Task: estimate the r2SCAN result for the LiSbTe2 (0001) surface (R-3m) (remark: may be polar).
Answer: surface energy σ 0.5 J m⁻²

Task: estimate the r2SCAN result for Sc2Hf3C2N3 (I4/mmm).
Answer: V/N 12 Å3/atom

Q: What does r2SCAN give for EuB2O4 (R-3)?
A: The density ρ is 4.58 g/cm^3, the signed distance to the hull of all other phases (positive above) is 34 meV per atom and the crystal binding energy relative to isolated atoms is 6.55 eV atom⁻¹.
As measured, EuB2O4 (Pbcn) has a density of 4.61 g/cm³.

Task: estimate the r2SCAN result for the Pt2ZrAl (10-11) surface (P63/mmc).
Answer: surface energy σ 2.1 J m⁻²

Task: estimate the r2SCAN result for NiPt2Al3 (P-3m1).
Answer: density ρ 10.76 g/cm^3, crystal binding energy relative to isolated atoms 5.36 eV atom⁻¹ and density of states at the Fermi level 0.364 per eV per atom

Q: What does HSE06 give for Ga9As8N (P1)?
A: The calculated bandgap is 0.7 eV.

Task: estimate the r2SCAN result for the MnFe6Al (112) surface (Cmmm).
Answer: surface energy σ 2.5 J m⁻²

Task: estimate the r2SCAN result for TiNbN2 (C2/m).
Answer: modulus of rigidity (G) 171 GPa and elastic modulus (E) 433 GPa

Q: What does r2SCAN give for Pa2CuAu3 (Fmmm)?
A: The modulus of rigidity (G) is 60 GPa.

Q: What does r2SCAN give for Mo4FeCo3Si4 (Pm)?
A: The bulk modulus is 259 GPa.

Q: What does r2SCAN+rVV10 give for the (11-23) surface of CsXe34I (P-6m2)?
A: The surface energy σ is 0.1 J m⁻².

Task: estimate the r2SCAN result for Eu6ClF13 (P21/c).
Answer: formation energy per atom -4.1 eV atom⁻¹

Q: What does r2SCAN give for NdThGeTaO8 (I-4)?
A: The formation energy per atom is -3.2 eV atom⁻¹.

Task: estimate the r2SCAN result for LuZr2As3 (P63/mmc).
Answer: net magnetic moment μ 0.0 Bohr magnetons per atom

Task: estimate the PBEsol result for Cu3S2 (R-3m).
Answer: bulk modulus 102 GPa

Task: estimate the r2SCAN result for the Li2Pt3Cu2 (130) surface (Ibam).
Answer: work function φ 4.1 eV

Task: estimate the r2SCAN result for V_N^{0} in CsB4CN3 (P63/mmc).
Answer: vacancy-induced change in total magnetic moment 0.99 Bohr magnetons

Q: What does r2SCANh give for Ag23InS8Br8 (C2)?
A: The V/N is 22 Å3/atom.

Q: What does r2SCAN+rVV10 give for the MgHgTe2 (01-18) surface (R3m)?
A: The surface energy σ is 0.4 J m⁻².

Task: estimate the r2SCAN result for the CoNi9 (001) surface (P21) (remark: on the CoNi3 side of (001), next to Co and Ni).
Answer: energy of dissociatively adsorbed H2O with adjacent fragments, using the r²SCAN functional -1.04 eV

Task: estimate the r2SCAN result for LiCuGa2S4 (I-42m).
Answer: density ρ 3.69 g/cm^3, signed distance to the hull of all other phases (positive above) 18 meV per atom and crystal binding energy relative to isolated atoms 3.81 eV atom⁻¹

Task: estimate the r2SCAN result for B2CS (I-42d).
Answer: V/N 9 Å3/atom

Task: estimate the r2SCAN+rVV10 result for TiBe3 (R-3m).
Answer: net magnetic moment μ 0.2 Bohr magnetons per atom

Q: What does r2SCAN+rVV10 give for the Ba3SrC6 (10-1) surface (Pm)?
A: The surface energy σ is 0.6 J m⁻².

Q: What does r2SCAN give for He_i in NaPd2Pt6Si6 (Cmm2)?
A: The change in total magnetization of the cell upon insertion of one He atom is 0.00 Bohr magnetons.

Q: What does r2SCAN give for CoNi2OsRh2Pt3 (I4mm) (remark: the magnetic order is undecided)?
A: The largest local moment is 2.22 Bohr magnetons, the Js is 0.00 T, the unsigned degree of spin polarisation at EF is 0.00 % and the energy of the lowest non-ferromagnetic order relative to the ferromagnetic state is -2 meV per magnetic atom.

Task: estimate the r2SCAN result for Cu4ScIn3Si4S16 (P-4).
Answer: V/N 22 Å3/atom

Task: estimate the r2SCAN result for Hf4MoGe3 (I4/mcm).
Answer: net magnetic moment μ 0.0 Bohr magnetons per atom

Task: estimate the HSE06 result for NaLi3TiTeSe3 (P212121).
Answer: calculated min. direct gap 2.71 eV and calculated band-gap energy (incl. SOC) 2.60 eV

Q: What does r2SCAN+rVV10 give for Zn5Sn2Si3N10 (I-4)?
A: The V/N is 11 Å3/atom.

Task: estimate the HSE06 result for RbGaPo2 (C2/c).
Answer: calculated min. direct gap 1.18 eV, calculated band-gap energy (incl. SOC) 0.52 eV, density ρ 5.75 g/cm^3 and signed distance to the hull of all other phases (positive above) -43 meV per atom

Q: What does HSE06 give for CsCuZnAl4Ge4S12 (I-4)?
A: The calculated min. direct gap is 2.92 eV and the calculated band-gap energy (incl. SOC) is 2.87 eV.